4H-SiC with a nitrided SiO$_{2}$ dielectric on its polar faces, C atom (bonded to 4 Si at 1.83 to 1.90 Å; 2.2 Å from the defect's centre; 4.0 Å into the 4H-SiC from the interface at the Si face (0001) of 4H-SiC) at interstitial H (charge -1; 2.5 Å into the 4H-SiC from the interface at the Si face (0001) of 4H-SiC) in a stack
functional: r2SCAN ΔSCF on HSE06 geometries
remark: atoms' shifts narrowly missed their lab check; one small model of the interface
C 1s binding energy shift with respect to the average in the interior of defect-free 4H-SiC: -0.96 eV